Calculated properties

formula; space group; lab value; method; density ρ [g/cc]; decomposition energy (negative if stable) [meV per atom]; atomisation energy per atom [eV atom⁻¹]
GaP; Pnnm, no. 58; "GaP (F-43m): density = 4.13 g/cm³ (theoretical density); GaP (sphalerite, F-43m): cohesive energy = 3.69 eV per atom (298 K, atomization enthalpy, mass spectroscopy)"; r²SCAN; 4.06; 41; 3.60